Computed values

Formula; Space group; System; Functional; Remark; O 1s XPS binding energy shift from the pristine host (initial-state approximation, one atom 1.4 Å away from the defect center) [eV]; O 1s XPS binding energy shift from the pristine host (initial-state approximation, one atom 2.1 Å away from the defect center) [eV]; O 1s XPS binding energy shift from the pristine host (initial-state approximation, one atom 2.2 Å away from the defect center) [eV]; O 1s XPS binding energy shift from the pristine host (initial-state approximation, one atom 2.5 Å away from the defect center) [eV]; O 1s XPS binding energy shift from the pristine host (initial-state approximation, one atom 2.8 Å away from the defect center) [eV]; O 1s XPS binding energy shift from the pristine host (initial-state approximation, one atom 3.0 Å away from the defect center) [eV]
HfZrO₄ (HZO); Pc; N-Ti pair (N_O–Ti_Hf), polar orthorhombic polymorph, (001) planes occupied alternately by hafnium and zirconium, defect of net charge +1 at the oxygen position 2.04 to 2.14 Å from 2 Hf and 2.17 Å from 1 Zr; DFT (r2SCAN); such values missed their lab check; 2.20; 0.34; 0.01; 0.39; 0.16; 0.28